Simulation summary

1. Ga vacancy with added 2 H near the interface of pseudomorphic Al0.25Ga0.75N on GaN(0001), 4.2 Å into the Al0.25Ga0.75N from interface 1, the Ga face, (0001), of GaN against Al0.25Ga0.75N: TASK (remark: one site in one model; shallow levels aren't counted; a broken-symmetry spin state) thermodynamically stable charge state for EF at the GaN valence band maximum 1 e, stable charge state at the CBM of GaN -1 e
2. missing aluminum atom near the interface of Al0.5Ga0.5N coherently grown on GaN(0001), in Al0.5Ga0.5N, 4.1 Å from interface 1 (GaN (0001), Ga face, against Al0.5Ga0.5N), 4 N first neighbours: TASK (remark: one site in one model; shallow levels aren't counted; the defect moves or rebonds away from this site) thermodynamically stable charge state for EF at the GaN valence band maximum 3 e, stable charge state at the CBM of GaN -3 e
3. O_i near the HfO2/GaN(0001) interface, 1.0 Å into the amorphous HfO2 from interface 1, the Ga face, (0001), of GaN against HfO2, bonded to 2 Ga + 1 N at charge +2, bonded to 1 Ga + 2 Hf at charge -2: DFT-HSE06 (remark: one site in one model; shallow levels aren't counted; includes a wider rearrangement of the stack; the defect moves or rebonds away from this site; its depth differs with its charge) thermodynamically stable charge state for EF at the GaN valence band maximum 2 e, stable charge state at the CBM of GaN -2 e
4. Ga dangling bond (backed by three N) with added NH2 near the interface of Al2SiO5 on GaN(0001), 0.8 Å into the GaN from its (0001) gallium-face interface with Al2SiO5 (interface 1): HISS (remark: one site in one model; shallow levels aren't counted; a lower structure may be missing; the passivant also bonds to other atoms; its depth differs with its charge) thermodynamically stable charge state for EF at the GaN valence band maximum 2 e, stable charge state at the CBM of GaN 0.00 e
5. V_O near the Al2O3/GaN(0001) interface, Ga-face (0001) GaN/a-Al2O3 interface 1, 4.8 Å into the Al2O3: HISS (remark: one site in one model; shallow levels aren't counted; a lower state of another sort isn't counted; a lower structure may be missing) thermodynamically stable charge state for EF at the GaN valence band maximum 2 e, stable charge state at the CBM of GaN 0.00 e
6. C on Ga's site near the interface of Si3N4 on the polar faces of GaN, 5.7 Å into the GaN from interface 1, the Ga face, (0001), of GaN against Si3N4: TASK (remark: one site in one model; shallow levels aren't counted) thermodynamically stable charge state for EF at the GaN valence band maximum 1 e, stable charge state at the CBM of GaN 0.00 e
7. O vacancy near the interface of SiO2 on polar GaN surfaces, Ga-face (0001) GaN/a-SiO2 interface 1, 2.5 Å into the SiO2: HISS (remark: one site in one model; shallow levels aren't counted; the defect moves or rebonds away from this site) thermodynamically stable charge state for EF at the GaN valence band maximum 2 e, stable charge state at the CBM of GaN 0.00 e